First-principles data

The (110) surface plane of Ti2Ga3 in P4/m (13.2-Å-thick slab) was studied in r2SCAN+SOC, where its density of electronic states g(E) within roughly 0.2 eV on either side of the Fermi level equals 0.672 states/eV per atom. Se substituting for O in rock-salt SrO in Fm-3m (1 in 16) was studied in GGA-PBEsol, where its theoretical largest energy gap near the Fermi level equals 2.879 eV and its theoretical ε(lowest unoccupied) − ε(highest occupied) equals 2.879 eV. In experiments on undoped SrO (Fm-3m), the band gap is 5.7 eV. Within r2SCAN+rVV10, a V_I⁰ center (site 1 of 3) in Na4AgI5 in R-3m (30-atom host supercell) is found to have a total spin moment per cell of 1 μB and a largest local spin magnetic moment μ_spin of 0.031 μB. A Cl_C center in Mo4InGeC2 in P-6m2 (1-in-8 replacement) was studied in DFT-LDA (remark: doubtful: it includes the strain energy of another functional's geometry), where its substitution energy equals 2.76 eV. Within SOGGA, ordered Cs1.5K0.5AgSb in Pm is found to have a theoretical largest energy gap near the Fermi level of 1.034 eV and a theoretical ε(lowest unoccupied) − ε(highest occupied) of 1.034 eV. Within r²SCAN, an As_Ge center in Sr3GeO in Imma (1-in-8 replacement) is found to have a lattice parameter along the a axis of 7.118 angstrom, a cell length b of 10.06 angstrom, a lattice constant c of 7.156 angstrom, a mean dopant-site bond length (CN = 12) of 3.598 angstrom and a ΔV/V (per-atom volumes) of -0.398 %. Within HSE, the (11-20) surface plane of magnesium hexafluorostannate in R-3 (10.6-Å-thick slab) is found to have a theoretical bandgap of 7.19 eV. Within r2SCAN+rVV10, the (100) surface plane of KGeNO in Pca21 (11.5-Å-thick slab) is found to have a CBM depth below vacuum of 2.24 eV. Within PET-MAD-S 1.6 (machine-learned potential), Y2Sc2GeBiTe2 in P2/m is found to have a G_Hill of 37.77 GPa, a polycrystalline Young's modulus (Hill) of 92.96 GPa, a largest normal-mode wavenumber at the simulation cell's Brillouin-zone center of 214.8 cm⁻¹, a ΔE_mix vs. P2/m Sc4GeBiTe2 and P2/m Y4GeBiTe2 of 39.86 meV atom⁻¹, an isotropic Poisson ratio (VRH) of 0.231 and a longitudinal sound speed in the polycrystalline material of 4.202 km s⁻¹. An In_Sc center (site 2 of 2) in Sc2AlN3 in Pmmn (1-in-16 replacement) was studied in DFT-LDA (remark: doubtful: it includes the strain energy of another functional's geometry), where its substitution energy equals 4.94 eV. The (101) surface plane of Ti5GeSb2 in I4/mcm (6.9-Å-thick slab) was studied in PET-OMat-S (machine-learned potential), where its surface energy equals 1.39 J/m^2. Ga substituting for Au in TiRhPtAu in I-4m2 (1 in 8) was studied in r²SCAN, where its substitution energy equals -1.51 eV.